Simulation summary

Fe2Co5Si (space group Pbam), neutral Co-on-Si antisite, 32-atom cell by r2SCAN -> density of states within about 0.4 eV of the Fermi level 0.584 states/eV per atom, spin polarisation near the Fermi level -43.90 %, net spin moment of the cell 56.13 μB, largest spin moment on one atom 2.995 μB
orthorhombic TiWMoAl9 (space group Fmm2), neutral Al-site vacancy (V_Al) (next to 8 Al, 1 Mo, 1 Ti and 2 W), 36-atom cell by PBEsol -> density of states within about 0.4 eV of the Fermi level 0.278 states/eV per atom